With DFT-PBEsol, we obtain for Si$_{\mathrm{P}}$ in GaInPAs (No. 25) (1 in 8) a length of lattice vector a of 4.048 Å, a length of lattice vector b of 4.080 Å, a cell length c of 5.818 Å, a mean dopant-site bond length (CN = 4) of 2.468 Å and a relative change in mean atomic volume of 0.396 %.
With DFT-r2SCAN, we obtain for SnSi$_7$C$_8$ (No. 160) a length of lattice vector a of 3.139 Å and a cell length c of 61.88 Å.